compound; case; method; remark; result
isolated Ti⁰–As⁰ atom pair; state: lowest found, energy reference: free atoms; scalar-relativistic Hartree-Fock; not checked against measurements; "interatomic potential energy U(r) at r = 1.2 Å 49.56 eV; interatomic potential energy U(r) at r = 1.3 Å 32.78 eV; interatomic potential energy U(r) at r = 1.4 Å 21.96 eV; interatomic potential energy U(r) at r = 1.5 Å 14.86 eV; interatomic potential energy U(r) at r = 1.6 Å 10.10 eV; interatomic potential energy U(r) at r = 1.8 Å 4.678 eV"
isolated C⁰–Cd⁰ atom pair; state: lowest found, energy reference: free atoms; scalar-relativistic MP2; not checked against measurements; "interatomic potential energy U(r) at r = 0.45 Å 821.7 eV; interatomic potential energy U(r) at r = 0.5 Å 616.5 eV; interatomic potential energy U(r) at r = 0.6 Å 346.5 eV; interatomic potential energy U(r) at r = 0.7 Å 197.1 eV; interatomic potential energy U(r) at r = 0.8 Å 116.1 eV; interatomic potential energy U(r) at r = 0.9 Å 71.08 eV"
isolated Nb⁰–Re⁰ atom pair; state: lowest found, energy reference: free atoms; scalar-relativistic Hartree-Fock; not checked against measurements; "interatomic potential energy U(r) at r = 0.35 Å 10322.8 eV; interatomic potential energy U(r) at r = 0.4 Å 7084.8 eV; interatomic potential energy U(r) at r = 0.45 Å 4961.8 eV; interatomic potential energy U(r) at r = 0.5 Å 3495.1 eV; interatomic potential energy U(r) at r = 0.6 Å 1853.7 eV; interatomic potential energy U(r) at r = 0.7 Å 1062.2 eV"
isolated Mg⁰–Ag⁰ atom pair; state: lowest found, energy reference: free atoms; scalar-relativistic r2SCAN; not checked against measurements; "interatomic potential energy U(r) at r = 0.5 Å 1086.2 eV; interatomic potential energy U(r) at r = 0.6 Å 617.9 eV; interatomic potential energy U(r) at r = 0.7 Å 373.8 eV; interatomic potential energy U(r) at r = 0.8 Å 236.4 eV; interatomic potential energy U(r) at r = 0.9 Å 153.0 eV; interatomic potential energy U(r) at r = 1 Å 98.21 eV"